Formula & System & Functional & Remark & Zn 2p chemical shift in binding energy, referenced to the average of all Zn sites in the defect-free film [eV] \\
\hline
amorphous InGaZnO4 of low density (5.53 g/cm³) & Zn atom (neighbours O at 1.84, 1.95, 2.06 and 2.15 Å; nearest metal Zn at 2.70 Å), defect-free, quenched sample 3 & LAK ΔSCF on r2SCAN geometries & not checked against measurements; a learned potential made the glass & 0.15 \\